{"compound": "the gas-phase dissociative ionization e⁻ + IrCp(C2H4) → IrCp + C2H4⁺ + 2 e⁻", "method": "B2GP-PLYP-D3(BJ)//ωB97X-D3(BJ)", "remark": "not checked against measurements", "thermochemical threshold energy at 0 K [eV]": 13.40}
{"compound": "reduced-density amorphous InGaZnO₄ (ρ = 5.24 g cm⁻³)", "system": "O atom (bonded to 1 In, 1 Ga and 1 Zn; 2.76 Å from the defect) at interstitial H (charge -1; as a hydroxyl; nearest metals Zn at 2.5 Å, Ga at 2.5 Å, In at 2.6 Å, In at 2.7 Å and Zn at 3.0 Å)", "method": "r2SCAN", "remark": "not checked against measurements; a learned potential made the glass; metals trap two of the electrons, and in HSE06 such forms are almost never as stable as charge +1; includes a lasting rearrangement of the glass; without the cell's charged background, about 0.2 eV higher per unit of positive charge; with the core hole its sign may differ", "initial-state O 1s binding-energy shift (relative to its element's mean in the defect-free film) [eV]": -0.12, "initial-state O 1s binding-energy shift (relative to the same atom without the defect) [eV]": -0.23}
{"compound": "amorphous mixed oxide of indium, gallium and zinc in the atomic proportions 2:1:2", "system": "O atom (bonded to 2 In and 1 Zn; 3.95 Å from the defect) at interstitial H (charge +1; as a hydroxyl; nearest metals In at 2.5 Å, In at 2.7 Å, In at 2.8 Å, Zn at 2.8 Å and In at 2.9 Å)", "method": "r2SCAN", "remark": "not checked against measurements; a learned potential made the glass; includes a lasting rearrangement of the glass; without the cell's charged background, about 0.2 eV higher per unit of positive charge; with the core hole its sign may differ", "initial-state O 1s binding-energy shift (relative to its element's mean in the defect-free film) [eV]": -0.48, "initial-state O 1s binding-energy shift (relative to the same atom without the defect) [eV]": -0.10}
{"compound": "monoclinic zirconium dioxide", "system": "Ce dopant on a Zr site", "method": "DD-RSH-CAM", "remark": "not checked against measurements", "zero phonon line (hole capture at charge -1) [eV]": 4.33, "relaxation energy (hole capture at charge -1) [eV]": 1.21, "mean phonon energy (hole capture at charge -1) [meV]": 78, "lower bound on the Huang Rhys factor (hole capture at charge -1)": 15.5, "classical barrier to nonradiative capture (hole capture at charge -1) [eV]": 2.02, "emission peak if radiative (hole capture at charge -1) [eV]": 3.12}
{"compound": "gas-phase dissociative ionization e⁻ + MgCp(NCO) → Mg(NCO) + Cp⁺ + 2 e⁻", "method": "PBE0-D3(BJ)//ωB97X-D3(BJ)", "remark": "not checked against measurements", "thermochemical threshold energy at 0 K [eV]": 11.72}
{"compound": "Si(001)-2×1 with H background coverage around the reaction site and one Ga surface atom at the nearest like site not bonded to that site", "system": "reaction SiH2Cl2(g) → SiH2Cl* + Cl* (dissociative adsorption) at the two atoms of one dimer (bare Si and bare Si), bare Ga (no H), cell area 2.36 nm²", "method": "transition-state theory on r2SCAN+rVV10", "remark": "this method missed its lab check on barriers", "log10 of the rate constant of crossing the barrier in s⁻¹ (from the adsorbed state, 800 °C)": 11.3, "log10 of the rate constant of crossing the barrier in s⁻¹ (from the adsorbed state, 1000 °C)": 11.3}
{"compound": "non-polar orthorhombic (Pbcn) HfO2 with Ca on 3.12% of the cation sites, compensating vacancies on 1.56% of the O sites and uncompensated vacancies on 1.56% of the O sites", "system": "stress-free, Hf₃₁CaO₆₂ SQS supercell, one configuration", "method": "r2SCAN+rVV10", "effective coordination number of Ca": 5.0, "mean bond length of Ca [Å]": 2.274, "effective coordination number of Hf": 5.7, "mean bond length of Hf [Å]": 2.076, "effective coordination number of O": 2.9, "mean bond length of O [Å]": 2.079}
{"compound": "Cu₂O(100) with a bridging OH density of 5.6 nm⁻², as a model of the native oxide on Cu", "system": "reaction O-H* + HfCp2Me2 → O-Hf(C5H5)2Me* + CH4 (HfCp2Me2 = bis(cyclopentadienyl)dimethylhafnium), supercell area 1.43 nm², p_gas = 10 Pa", "method": "transition-state theory on r2SCAN+rVV10", "remark": "this method missed its lab check on sticking probabilities", "log10 of the net rate per site in s⁻¹, ignoring competing reactions (150 °C)": 4.0, "log10 of the net rate per site in s⁻¹, ignoring competing reactions (250 °C)": 3.3, "log10 of the net rate per site in s⁻¹, ignoring competing reactions (350 °C)": 2.4, "log10 of the net rate per site in s⁻¹, ignoring competing reactions (450 °C)": 1.7}
{"compound": "zinc-blende InP", "space_group": "F-43m", "system": "Zr on In's site", "method": "r2SCAN+rVV10 with HSE06 band edges + a polaron self-interaction correction", "remark": "less sure for a partly filled d or f shell; this method missed its lab check", "transition level above valence band (+1/0) [eV]": 1.36, "transition level below conduction band (+1/0) [eV]": 0.05}
{"compound": "gaseous ZnMe(StBu)", "system": "name: (tert-butanethiolato)(methyl)zinc", "method": "PBE0-D3(BJ)//ωB97X-D3(BJ)", "remark": "not checked against measurements", "vertical ionization energy [eV]": 8.31, "adiabatic ionization energy [eV]": 8.15, "adiabatic electron affinity [eV]": 0.05, "anion vertical detachment energy [eV]": 0.93}
{"compound": "an intermediate of the gas-phase reaction HfCp2Cl2 + HOSiH2OSiH2OH → Hf(OSiH2OSiH2OH)CpCl2 + CpH", "system": "singlet, whose only reacting bonds are the old H-O and the new Hf-O and the new H-C; path: direct proton transfer from the second OH; second reactant: a molecular model of a pair of neighbouring silanols; surface modeled: silica", "method": "PBE0-D3(BJ)//ωB97X-D3(BJ)", "remark": "not checked against measurements", "enthalpy at 298 K relative to the separated reactants [kJ/mol]": -61.2}
{"compound": "α-aluminum oxide", "system": "O–O complex (Oᵢ–Oᵢ), charge +1, spin 1/2, about C1 symmetry, nucleus: O with 1 O at 1.39 Å and 2 Al at 1.79 to 1.84 Å, part of the defect, 3.36 Å from the atom with the most spin", "method": "DD-PBE0 on HSE06 geometries", "isotropic ¹⁷O hyperfine coupling a [MHz]": -0.42, "axial ¹⁷O hyperfine coupling b (A∥ = a + 2b) [MHz]": -2.36, "quadrupole coupling eQVzz/h of ¹⁷O [MHz]": -19.2, "net spin on the atom (in its Voronoi cell) [electrons]": 0.003}
{"compound": "a-Si₃N₄ surface bearing 4.3 NH₂ groups and 4.3 NH groups per nm²", "system": "inhibitor layer of butanethiol (bound by BuSH + NH2* → C4H9S* + NH3), in-plane cell area 1.16 nm², areal density of 0.9 molecules/nm²", "method": "r2SCAN+rVV10", "remark": "one patch of a glass that a learned potential made; the slab has a lower form; this layer may not form", "fraction of the surface covered by the molecules' van der Waals spheres": 0.29, "diameter of the widest opening [Å]": 7.3, "mean height of the molecules' top atoms above the surface [Å]": 3.8}
{"compound": "monoclinic (P21/c) HfO2 with Al on 6.25% of the cation sites and Ta on 6.25% of the cation sites", "system": "clamped to the polar phase's (001) plane at 0% biaxial strain, in its own lowest orientation, one quasi-random Hf28Al2Ta2O64 cell", "method": "r2SCAN+rVV10", "mean Born effective charge of Al [e]": 3.49, "mean Born effective charge of Hf [e]": 5.12, "mean Born effective charge of Ta [e]": 6.19, "mean Born effective charge of O [e]": -2.54}
{"compound": "Ru(CH₂CHCH₂)₂ adsorbate on Ru(0001)", "method": "rev-vdW-DF2", "shortest bond from adsorbate Ru to surface Ru [Å]": 2.37, "shortest bond from adsorbate C to surface Ru [Å]": 2.16, "longest C-C bond length within the adsorbate [Å]": 1.46, "longest Ru-C bond length within the adsorbate [Å]": 2.20, "Ru-H bond length within the adsorbate [Å]": 1.87, "C-H bond length within the adsorbate [Å]": 1.17}
{"compound": "Ag_5 cluster adsorbed on Cu(111)", "system": "most stable isomer lying flat on the surface", "method": "r2SCAN+rVV10", "shortest Ag-Ag distance within the cluster [Å]": 2.78, "shortest distance to a surface Cu atom [Å]": 2.51, "net Bader charge on the cluster [e]": -0.11, "net Hirshfeld spin moment on the cluster [μB]": 0.0, "adhesion energy against the free cluster frozen in this shape (positive if bound) [eV]": 7.79}